Calculated properties

crystal	space group	system	theory	remark	result
Ni2InSn3	P-4m2	-	HSE06	-	density of states within about 0.4 eV of the Fermi energy 0.270 states/eV per atom
Co3Zn2B2	Cmmm	spins alternating (001) planes	PBEsol	doubtful: the average over energy may be far from the value at the Fermi level itself, and can even change the other way	density of states within about 0.4 eV of the Fermi energy 0.732 states/eV per atom
HfMoN6Zr4	#6	-	PBEsol	-	density of states within about 0.4 eV of the Fermi energy 0.335 states/eV per atom
MoS8WZr2	#25	-	r2SCAN+rVV10	-	density of states within about 0.4 eV of the Fermi energy 0.511 states/eV per atom
FeSbSc	#186	ferromagnetic	PBEsol	-	density of states within about 0.4 eV of the Fermi energy 0.998 states/eV per atom; spin polarization near the Fermi level -45.53 %; largest local spin magnetic moment μ_spin 1.510 μ_B
CFe2Ga	#187	-3% (10-10) biaxial strain, out-of-plane dimension fixed	HSE06	-	density of states within about 0.4 eV of the Fermi energy 0.215 states/eV per atom; largest local spin magnetic moment μ_spin 1.820 μ_B
m-Nb12O29	-	-0.8% isotropic strain within the (100) plane	PBEsol	-	density of states within about 0.4 eV of the Fermi energy 0.177 states/eV per atom; energy relative to the unstrained structure 1.582 meV/atom; average of the two in-plane principal stresses (tension taken as positive) -2.243 GPa
Pt2S2SeTe	P1	Cm order with 46% unlike pairs	r2SCAN+rVV10	-	density of states within about 0.4 eV of the Fermi energy 0.255 states/eV per atom
C2MgZr3	#194	-	PBEsol	-	density of states within about 0.4 eV of the Fermi energy 0.557 states/eV per atom
S8Ti5Zr	#65	-3% strain applied along the [001] axis	r²SCAN	-	density of states within about 0.4 eV of the Fermi energy 0.711 states/eV per atom; σ_uniaxial (tensile > 0) -4.250 GPa
NbPt2Se8Sn	#10	-	r2SCAN+rVV10	-	density of states within about 0.4 eV of the Fermi energy 0.267 states/eV per atom; Hill-averaged shear modulus GH 19.63 GPa; VRH-averaged elastic modulus E 50.01 GPa; Poisson's ratio (Voigt–Reuss–Hill average) 0.274
C3Nb4Si MAX phase	-	in the unit cell of Nb4GaC3	r²SCAN	-	density of states within about 0.4 eV of the Fermi energy 0.462 states/eV per atom
LaWO4	C2/c	-1% biaxial strain in the (010) plane	r²SCAN	-	density of states within about 0.4 eV of the Fermi energy 0.381 states/eV per atom; energy relative to the unstrained structure 1.899 meV/atom; average of the two in-plane principal stresses (tension taken as positive) -2.269 GPa
CaGaPd	#14	+3% isotropic strain within the (100) plane	N12	-	density of states within about 0.4 eV of the Fermi energy 0.434 states/eV per atom
ScCo2Si2	I4/mmm	-	PBEsol	-	density of states within about 0.4 eV of the Fermi energy 0.547 states/eV per atom
CoFeNi10Pd4	#12	-1% strain applied along the [010] axis	HSE03	-	density of states within about 0.4 eV of the Fermi energy 0.400 states/eV per atom; spin polarization near the Fermi level -47.01 %; largest local spin magnetic moment μ_spin 3.355 μ_B
HfNb3O8	#166	+1% isotropic strain within the (0001) plane	r²SCAN	-	density of states within about 0.4 eV of the Fermi energy 0.693 states/eV per atom
C6Hf2Si3W	#156	-	r²SCAN	-	density of states within about 0.4 eV of the Fermi energy 0.184 states/eV per atom
Co3Mn5Ni6	#8	-	r²SCAN	-	density of states within about 0.4 eV of the Fermi energy 1.038 states/eV per atom; spin polarization near the Fermi level -14.84 %; largest local spin magnetic moment μ_spin 3.206 μ_B
As8C4SiSn	#215	-	r²SCAN	-	density of states within about 0.4 eV of the Fermi energy 0.834 states/eV per atom
Co2MnPd9	#123	-	PBEsol	-	density of states within about 0.4 eV of the Fermi energy 1.236 states/eV per atom; spin polarization near the Fermi level -43.65 %; Hill-averaged shear modulus GH 75.53 GPa; VRH-averaged elastic modulus E 200.9 GPa; elastic constant C11 255.6 GPa; elastic constant C12 171.1 GPa
Ag6Co3Cu6Ru	#6	[100] axis strained by +1%, remaining dimensions unchanged	PBEsol	-	density of states within about 0.4 eV of the Fermi energy 0.706 states/eV per atom; spin polarization near the Fermi level -46.39 %; largest local spin magnetic moment μ_spin 1.759 μ_B; energy relative to the unstrained structure 1.053 meV/atom; σ_uniaxial (tensile > 0) 2.520 GPa
Au3Mg2PdZn10	#8	-	PBEsol	-	density of states within about 0.4 eV of the Fermi energy 0.279 states/eV per atom
AgMnSe4Ti	#74	-	PBEsol	-	density of states within about 0.4 eV of the Fermi energy 0.483 states/eV per atom; largest local spin magnetic moment μ_spin 3.392 μ_B